r2SCAN gives WMg3N4 [Pmn21] a thermal expansion contribution to the band gap temperature coefficient at room temperature of -0.04 meV/K, a band gap shift due to zero-point lattice expansion of -23 meV and an implicit (lattice dilation) shift of E_g at room temperature from its static-lattice value of -27 meV. r2SCAN gives IrScO4 [P21/c] (remark: without LO-TO splitting) a maximum zone-center phonon frequency (no LO-TO splitting) of 706 cm⁻¹. r2SCAN+SOC predicts that positive charge carriers (holes) in VCu2RbS4 [Ama2] (remark: The undoped crystal's own electrons and holes change the coefficient by 10 μV/K or more up to 10¹⁸ per cm³ at 900 K, and the second set's often at heavier doping and lower temperature too. Those values hang on the gap, and on giving electrons and holes the same relaxation time. r2SCAN usually makes a gap too narrow. HSE06 gives these bands a gap of 2.13 eV) has a (PF/τ)_max (300 K) of 20 ×10¹⁰ W/(m K² s), a (PF/τ)_max (600 K) of 35 ×10¹⁰ W/(m K² s) and a (PF/τ)_max (900 K) of 40 ×10¹⁰ W/(m K² s). r2SCAN+U predicts that CrFeMgO4 [Imma] has a vibrational free energy at 50 K of 73 meV atom⁻¹, a vibrational free energy at 100 K of 73 meV atom⁻¹, a vibrational free energy at 200 K of 67 meV atom⁻¹, a vibrational free energy at 298 K of 55 meV atom⁻¹, a vibrational free energy at 600 K of -17 meV atom⁻¹ and a vibrational free energy at 1000 K of -167 meV atom⁻¹. r2SCAN and r2SCAN+rVV10 predicts that ZnMoO4 [C2/c] has a maximum polar-mode LO frequency ω_LO of 940 cm⁻¹. r2SCAN gives SnCuDy3Se7 [P63] (at 600 K) a lattice thermal conductivity κ_L of 0.42 W m⁻¹ K⁻¹, a phonon thermal conductivity of the isotopically pure crystal of 0.42 W m⁻¹ K⁻¹, a lattice contribution to the thermal conductivity with 100 nm grains of 0.40 W m⁻¹ K⁻¹, a lattice thermal diffusivity of 0.25 mm²/s, a constant-volume heat capacity of 1.69 MJ/(m³ K) and an anharmonic phonon linewidth as a percentage of phonon frequency (weighted by heat capacity) of 6.4. r2SCAN+SOC predicts that electron transport in scheelite scandium vanadate has a S (600 K, doping 1e+18 cm⁻³) of -844 μV K⁻¹, a S (600 K, doping 1e+19 cm⁻³) of -646 μV K⁻¹, a S (600 K, doping 1e+20 cm⁻³) of -448 μV K⁻¹ and a S (600 K, doping 1e+21 cm⁻³) of -252 μV K⁻¹. r2SCAN+SOC gives positive charge carriers (holes) in cubic double perovskite barium yttrium tantalate a S (600 K, doping 1e+18 cm⁻³) of 822 μV K⁻¹, a S (600 K, doping 1e+19 cm⁻³) of 623 μV K⁻¹, a S (600 K, doping 1e+20 cm⁻³) of 425 μV K⁻¹ and a S (600 K, doping 1e+21 cm⁻³) of 228 μV K⁻¹. r2SCAN predicts that Cs2RbFeC6N6 [P21/c] has a mean onsite force constant of the cesium atoms of 21 N/m, a mean onsite force constant of the rubidium atoms of 37 N/m, a mean onsite force constant of the iron atoms of 500 N/m, a mean onsite force constant of the carbon atoms of 703 N/m and a mean onsite force constant of the nitrogen atoms of 608 N/m. r2SCAN gives CoMn2Ge [Imm2] a maximum phonon wavenumber of 285 cm⁻¹, an average phonon frequency of 179 cm⁻¹, a T_D derived from the average phonon frequency of 343 K, a maximum phonon gap width Δω_max of 0 cm⁻¹, a zero-point energy of 33.3 meV atom⁻¹ and a c_V(298 K) of 0.386 kJ/(kg K). HSE06+SOC predicts that ordered Sb2Se1.5S1.5 [P21/m] has a largest principal value of the undoped σ/τ tensor at 900 K of 0.0027 ×10¹⁸ per Ω m s, an undoped electrical conductivity normalised by relaxation time τ (second principal axis, 900 K) of 0.00064 ×10¹⁸ per Ω m s and a relaxation-time-normalized conductivity at 900 K (undoped, third-highest principal value) of 0.00026 ×10¹⁸ per Ω m s. r2SCAN predicts that dehydroxylated pyrophyllite (Al2Si4O11) [P-1] has a Frohlich parameter (hole) of 7.3 and an electron polaron coupling constant α of 1.9. r2SCAN predicts that cubic zirconium oxysulfide has a phonon frequency ω of the mode with the highest Raman intensity of 311 cm⁻¹, a percentage contribution of the strongest mode to the total integrated Raman intensity of 27, a differential Raman cross section per unit volume of the strongest line of 540 ×10⁻⁹ per cm per sr, a differential Raman cross section per unit volume summed over all lines of 2000 ×10⁻⁹ per cm per sr and a directionally averaged high-frequency permittivity of 7.01. r2SCAN+rVV10 gives CuGa2Cl8 [P21/c] a Cu root mean square displacement (1D RMSD) at 0 K of 0.057 Å, a Ga root mean square displacement (1D RMSD) at 0 K of 0.052 Å and a Cl root mean square displacement (1D RMSD) at 0 K of 0.067 Å. r2SCAN+rVV10 gives ZnCaSrSb2 [Cmc21] an average phonon frequency of the Sr atoms of 97 cm⁻¹, an average phonon frequency of the Ca atoms of 178 cm⁻¹, an average phonon frequency of the Zn atoms of 121 cm⁻¹ and an average phonon frequency of the Sb atoms of 108 cm⁻¹. r2SCAN+U predicts that Nd2NiMnO6 [P21/c] has a Nd root mean square displacement (1D RMSD) at 298 K of 0.067 Å, a Ni root mean square displacement (1D RMSD) at 298 K of 0.060 Å, a Mn root mean square displacement (1D RMSD) at 298 K of 0.054 Å and an O root mean square displacement (1D RMSD) at 298 K of 0.076 Å.